We ran hybrid DFT (HSE06) on the (100) surface of CoCr2Se4 [C2/m] (ending in Cr over Se, from the bulk band edges) and found that its conduction band minimum below the vacuum level is 5.62 eV.
When the (100) facet of monoclinic Nb3Se5Cl7 [P2_1/m, #11] (2 Cl termination above Se, Nb and Se2Cl, from the bulk band edges) is calculated with hybrid DFT (HSE06), the conduction band minimum below the vacuum level is 4.43 eV.